At the HSE06+D3(BJ) level, sulfur on the oxygen site near the a-HfO2/1L-WS2 interface (z = 0.7 Å into a-HfO2 (z = 0 at interface 1), bonding neighbors: 2 Hf) (remark: one site in one model) shows a total spin magnetisation in charge state 0 of 0.00 μB, a shortest bond length of the S atom, to Hf, charge state 0 of 2.472 Å and a q_IAO(S), charge state 0 of -0.58 e.
According to HSE06, a Si vacancy near the interface of Al2O3 on Si(001) (3.0 Å into the Si from interface 2, the lower (001) face of Si against Al2O3, at a site bonded to 4 Si) (remark: one site in one model) has a total spin magnetisation in charge state -2 of 0.00 μB and a R_min(Si-Si) across the vacancy (charge -2) of 2.67 Å.
According to HSE06, an In vacancy near the interface of pseudomorphic In0.5Ga0.5As on InP(001) (3.7 Å into the InP from interface 1, at a site bonded to 4 P) (remark: one site in one model; the defect moves or rebonds away from this site) has a total spin magnetisation in charge state -1 of 0.00 μB and a R_min(P-P) across the vacancy (charge -1) of 2.26 Å.
At the HSE06 level, a near-interface H_i at the GaN(0001)/pseudomorphic Al0.5Ga0.5N interface (0.1 Å into the Al0.5Ga0.5N from interface 2, the N face, (000-1), of GaN against Al0.5Ga0.5N, bonded to 1 Ga + 1 N at charge +1, bonded to 2 Al + 1 Ga at charge -1) (remark: one site in one model) shows a total spin magnetisation in charge state +1 of 0.00 μB, a shortest bond length of the H atom, to N, charge state +1 of 1.004 Å and a q_IAO(H), charge state +1 of 0.24 e.